First-principles data

formula	symmetry	system	method	result
monoclinic Sc4Ca3O9	C2/m	copper in an interstitial position (Cu_i)	the study of a defect (r2SCAN, against HSE06's band edges)	defect formation energy at mid-gap under the most favorable growth conditions 1.75 eV; mid-gap formation enthalpy ΔH_f of the Cu interstitial (Δμ_Cu = 0 relative to the element) 1.75 eV
orthorhombic Ga3KO5	Pna2_1	hydrogen in an interstitial position (H_i)	the study of a defect (r2SCAN, against HSE06's band edges)	defect formation energy at mid-gap under the most favorable growth conditions -0.53 eV
rhombohedral TiRhLaPbO6	R3	aluminum-on-titanium substitution (AlTi)	the study of a defect (r2SCAN, against HSE06's band edges, with one trapped carrier's self-interaction removed)	defect formation energy at mid-gap under the most favorable growth conditions 0.14 eV
cubic Cd3MgTe4	P-43m	hydrogen in an interstitial position (H_i)	the study of a defect (r2SCAN+rVV10, against HSE06's band edges)	defect formation energy at mid-gap under the most favorable growth conditions 2.07 eV
tetragonal AlZnMgCuSe4	I-4	lithium-on-magnesium substitution (LiMg)	the study of a defect (r2SCAN, against HSE06's band edges)	defect formation energy at mid-gap under the most favorable growth conditions -0.03 eV
LiZn2InSe4	Pmn21	Na on Zn's site	the study of a defect (r2SCAN, against HSE06's band edges, with one trapped carrier's self-interaction removed)	defect formation energy at mid-gap under the most favorable growth conditions 0.48 eV
monoclinic AlGaCu2O4	P2/c	nitrogen-on-oxygen substitution (NO)	the study of a defect (r2SCAN, against HSE06's band edges, with one trapped carrier's self-interaction removed)	defect formation energy at mid-gap under the most favorable growth conditions 2.99 eV
tetragonal SiOS3	I-4	nitrogen-on-oxygen substitution (NO)	the study of a defect (r2SCAN+rVV10, against HSE06's band edges)	defect formation energy at mid-gap under the most favorable growth conditions 1.52 eV
tetragonal Ba3SiTe5	P4/ncc	hydrogen in an interstitial position (H_i)	the study of a defect (r2SCAN, against HSE06's band edges)	defect formation energy at mid-gap under the most favorable growth conditions 1.19 eV
trigonal Ge3SiO	P3	hydrogen in an interstitial position (H_i)	the study of a defect (r2SCAN, against HSE06's band edges)	defect formation energy at mid-gap under the most favorable growth conditions 1.54 eV
tetragonal Be3ZnSe4	I-42m	arsenic-on-selenium substitution (AsSe)	the study of a defect (r2SCAN+rVV10, against HSE06's band edges, with one trapped carrier's self-interaction removed)	defect formation energy at mid-gap under the most favorable growth conditions 0.44 eV
SrPbGaTaO6	R3	Zn on Ga's site	the study of a defect (r2SCAN, against HSE06's band edges)	defect formation energy at mid-gap under the most favorable growth conditions 0.40 eV
CF-type monocalcium aluminate	-	silver in an interstitial position (Ag_i)	the study of a defect (r2SCAN, against HSE06's band edges)	defect formation energy at mid-gap under the most favorable growth conditions 8.78 eV; mid-gap formation enthalpy ΔH_f of the Ag interstitial (Δμ_Ag = 0 relative to the element) 8.78 eV
orthorhombic palladium disulfide	-	hydrogen in an interstitial position (H_i)	the study of a defect (r2SCAN+rVV10, against HSE06's band edges)	defect formation energy at mid-gap under the most favorable growth conditions 1.42 eV
monoclinic zinc uranate	P2_1/c	lithium-on-zinc substitution (LiZn)	the study of a defect (r2SCAN, against HSE06's band edges)	defect formation energy at mid-gap under the most favorable growth conditions 0.41 eV
huttonite (thorium orthosilicate)	-	copper in an interstitial position (Cu_i)	the study of a defect (r2SCAN, against HSE06's band edges)	defect formation energy at mid-gap under the most favorable growth conditions 2.44 eV; mid-gap formation enthalpy ΔH_f of the Cu interstitial (Δμ_Cu = 0 relative to the element) 2.44 eV
CuMg4Zn12Be2AlTe20	P1	Li on Zn's site	the study of a defect (r2SCAN, against HSE06's band edges)	defect formation energy at mid-gap under the most favorable growth conditions -0.21 eV
monoclinic B3AsP2	Cc	hydrogen in an interstitial position (H_i)	the study of a defect (r2SCAN, against HSE06's band edges)	defect formation energy at mid-gap under the most favorable growth conditions 3.08 eV
BeSnAsP	Cc	Ga on Sn's site	the study of a defect (r2SCAN, against HSE06's band edges)	defect formation energy at mid-gap under the most favorable growth conditions 0.06 eV
monoclinic NbTeSeI2	C2/m	hydrogen in an interstitial position (H_i)	the study of a defect (r2SCAN+rVV10, against HSE06's band edges)	defect formation energy at mid-gap under the most favorable growth conditions 1.65 eV
LTA-type zeolite silicon dioxide	-	hydrogen in an interstitial position (H_i)	the study of a defect (r2SCAN, against HSE06's band edges)	defect formation energy at mid-gap under the most favorable growth conditions 2.12 eV
orthorhombic TaCuS3	Pnma	hydrogen in an interstitial position (H_i)	the study of a defect (r2SCAN, against HSE06's band edges)	defect formation energy at mid-gap under the most favorable growth conditions 1.01 eV
orthorhombic NaSiB6	Cmce	hydrogen in an interstitial position (H_i)	the study of a defect (r2SCAN+rVV10, against HSE06's band edges)	defect formation energy at mid-gap under the most favorable growth conditions 2.00 eV
monoclinic SnMg2SiN4	Pc	lithium-on-magnesium substitution (LiMg)	the study of a defect (r2SCAN, against HSE06's band edges, with one trapped carrier's self-interaction removed)	defect formation energy at mid-gap under the most favorable growth conditions 1.32 eV